First-principles data

## Co$_2$Pd (P$\bar{3}$m1, trigonal), (0001) in-plane biaxial strain of -0.75%
MEAM (force field) results
energy relative to the unstrained cell: 1.569 meV/atom
mean in-plane stress, positive in tension: -2.742 GPa

## Sn3Si7 (R3m)
MACE-MPA-0 (machine-learned potential) results
remark: without LO-TO splitting
highest zone-center phonon frequency: 412 cm-1

## InGaN2 (P-4m2), +1.8% shear strain between [110] and [001]
PBEsol results
lowest optical phonon at the zone centre (negative if imaginary): 146.0 cm⁻¹

## Li$_2$SnMoO$_6$ (R3, rhombohedral)
AM05 results
mean electron effective mass: 0.87 m_e

## ZnNiBi2 (P-3m1)
WC results
calculated band gap: 0.00 eV

## Li$_2$SbNbO$_6$ (R$\bar{3}$, rhombohedral), [11$\bar{2}$0] axis strained uniaxially by -2%
PBE results
calculated band gap: 2.77 eV

## ZrMoCS (P-6m2), +0.5% biaxial strain in the (0001) plane
PET-MAD-S 1.6 (machine-learned potential) results
energy relative to the unstrained cell: 0.630 meV/atom
mean in-plane stress, positive in tension: 1.425 GPa

## SnSSe, two-dimensional crystal
PBEsol results
remark: doubtful
electron affinity: 5.39 eV